Within PET-OMat-S (machine-learned potential), a (0001)-oriented LiZn3 surface [P63/mmc, #194] (4.4 Å thick film) is found to have a surface formation energy of 0.7 J/m^2.